{"formula": "TlV4O10", "sg": "No. 12", "xc": "r2SCAN+U", "shear modulus G [GPa]": 31, "elastic modulus [GPa]": 81}
{"formula": "WIr2", "sg": "Cmcm", "xc": "r2SCAN meta-GGA", "shear modulus G [GPa]": 206, "elastic modulus [GPa]": 522}